CuPd(110) on Ni2B(101) (CuAl2 structure)
functional: r2SCAN+rVV10
interfacial cleavage energy: 3.85 J/m²
work of adhesion (capped at twice the metal surface energy): 3.85 J/m²
equilibrium wetting angle θ_eq: 14 deg
interfacial distance: 1.83 Å

ZnSnAs2(100) covered by RbMnF3(100)
functional: r2SCAN+rVV10 with HSE06 band edges
valence band discontinuity ΔE_v (positive if higher in RbMnF3): -1.50 eV
conduction band discontinuity ΔE_c (positive if higher in RbMnF3): 3.34 eV

LiH(100) deposited on SrGeTeO6(11-20)
functional: r2SCAN+rVV10
work of separation (WoS): 1.23 J/m²
shortest nearest-neighbour distance across the interface: 1.71 Å
interface dipole Δ: -0.31 eV

Ho(0001) deposited on TiGe2(111)
functional: r2SCAN+rVV10
work of separation (WoS): 3.03 J/m²
shortest nearest-neighbour distance across the interface: 2.81 Å
contact potential difference: -1.07 eV

TiB/F-terminated diamond(110) stack
functional: r2SCAN with HSE06 band edges
remark: this method failed its lab check
Schottky barrier height for electrons: 1.47 eV
Schottky barrier height for holes: 3.82 eV

Sn0.7Nb0.3O2.15/InP stack
functional: DFT-r2SCAN
remark: a learned potential made the glass; this method failed its lab check
insulator density: 5.064 g/cm³
relative permittivity of the insulating film at optical frequencies: 3.768

P63/mmc Ho(0001) on P-31m InSiTe3(0001)
functional: r2SCAN+rVV10 with HSE06 band edges
remark: this method failed a lab check: a barrier's change between two metals on one substrate; 4f levels left out
Schottky barrier height for electrons: 0.03 eV
Schottky barrier height for holes: 0.85 eV

X2 oxyorthosilicate-type Y2SiO5(001) with a TiAl(101) overlayer
functional: r2SCAN+rVV10
remark: this method failed its lab check
interfacial cleavage energy: 1.19 J/m²
work of adhesion (capped at twice the metal surface energy): 1.19 J/m²
equilibrium wetting angle θ_eq: 115 deg

rhombohedral Ga2O3(10-11) covered by ScTaO4(010)
functional: r2SCAN+rVV10 with HSE06 band edges
valence band discontinuity ΔE_v (positive if higher in ScTaO4): 0.41 eV
conduction band discontinuity ΔE_c (positive if higher in ScTaO4): 1.57 eV

PtSe2(0001) deposited on MgB9N(0001)
functional: r2SCAN+rVV10
shortest nearest-neighbour distance across the interface: 2.06 Å
interface dipole Δ: 0.71 eV

GaP(110) covered by cubic ZnS(110)
functional: r2SCAN+rVV10 with dielectric-dependent hybrid r2SCAN band edges
remark: this method missed its lab check
conduction band discontinuity ΔE_c (positive if higher in ZnS): 0.34 eV

molybdenum disilicide-type WSi2(110) with a CuZn(110) overlayer
functional: r2SCAN+rVV10
interfacial cleavage energy: 3.04 J/m²
work of adhesion (capped at twice the metal surface energy): 3.04 J/m²
equilibrium wetting angle θ_eq: 28 deg
interfacial distance: 2.13 Å

InxAl1−xN (x = 0.125)/InxGa1−xN (x = 0.125) heterojunction (substrate: GaN(0001))
functional: HSE06 with spin–orbit coupling
remark: this method failed a lab check: barrier for holes
valence band discontinuity ΔE_v (positive if higher in In0.125Al0.875N): -0.597 eV

GeSe(100) deposited on MgB4(100)
functional: r2SCAN+rVV10
work of separation (WoS): 0.69 J/m²
shortest nearest-neighbour distance across the interface: 2.35 Å

InN(0001)A deposited on TlInTe2(110)
functional: r2SCAN+rVV10
work of separation (WoS): 0.93 J/m²
shortest nearest-neighbour distance across the interface: 2.12 Å

YZn12 on 4H-SiC(0001)
functional: r2SCAN with HSE06 band edges
remark: this method failed its lab check
Schottky barrier height for electrons: 1.32 eV
Schottky barrier height for holes: 1.82 eV

Ta2Ni/AlGaN2(10-10) stack
functional: r2SCAN with HSE06 band edges
remark: this method failed its lab check
Schottky barrier height for electrons: 2.24 eV
Schottky barrier height for holes: 1.94 eV

monazite-type LaPO4(010) with a Mo(110) overlayer
functional: r2SCAN+rVV10
interfacial distance: 1.85 Å

CdSiAs2(101) deposited on AgGaSe2(101), lattice match 2
functional: r2SCAN+rVV10
interfacial separation energy per unit area: 0.70 J/m²
smallest atom-to-atom distance between the two slabs: 2.40 Å
interface dipole Δ: -0.05 eV

Ta(100)/AgGaS2(110) Schottky contact
functional: r2SCAN+rVV10 with HSE06 band edges
remark: this method failed a lab check: a barrier's change between two metals on one substrate
Schottky barrier height for electrons: 0.65 eV
Schottky barrier height for holes: 1.63 eV

V3B2/Si(110) stack
functional: DFT-r2SCAN
interfacial energy: 1.18 J/m²

Rh(111) on BeAl2O4(101) (olivine structure)
functional: r2SCAN+rVV10
interfacial distance: 1.47 Å

platinum substitution for titanium at the Ti5Si3(10-11)/Si(001) interface, impurity sheet density 1.69×10¹⁴ cm⁻²
functional: DFT-HSE06
remark: another sort of site lies lower; a nearly equal site gives another shift; an idealized interface; the same calculation in r2SCAN failed its lab check
electron barrier height: 0.56 eV
p-type SBH: 0.59 eV

film of crystalline Zr3HfN4 on Al2O3, with 2 O/nm² at the interface
functional: DFT-r2SCAN
remark: a learned potential made the glass
Φ_m of the separated electrode: 4.639 eV
rigid work of separation: 3.608 J/m²

crystalline NbAlC2 on amorphous HfSiO4
functional: DFT-r2SCAN
remark: a learned potential made the glass; this method failed its lab check
effective work function: 3.830 eV

HfH2(101) deposited on AlSb(110)
functional: r2SCAN+rVV10
remark: this method failed a lab check: work of separation
work of separation (WoS): 1.21 J/m²

bilayer Sb2TeSe2
functional: r2SCAN+rVV10
remark: this method failed a lab check: work of separation
reversible work of separation per unit interface area: 0.315 J/m²

Pd/GaN(000-1) stack
functional: DFT-r2SCAN
interfacial energy: -0.14 J/m²

TaNi2Ga/BAs(001) stack
functional: DFT-r2SCAN
interfacial energy: 0.89 J/m²

Fm-3m LaMg3(100) on Im-3 IrAs3(100)
functional: r2SCAN+rVV10
shortest nearest-neighbour distance across the interface: 2.63 Å
interface dipole Δ: -1.90 eV

WSi2/O-terminated diamond(111) stack
functional: DFT-r2SCAN
interfacial energy: -4.38 J/m²

Si in place of Al or Ga at the interface of Al0.25Ga0.75As on GaAs(001), 1.56×10¹⁴ per cm²
functional: DFT-HSE06
ΔE_seg (GaAs bulk → interface): 0.00 eV
ΔE_seg (Al0.25Ga0.75As bulk → interface): 0.00 eV
ΔE for solute transfer (bulk GaAs → bulk Al0.25Ga0.75As): 0.00 eV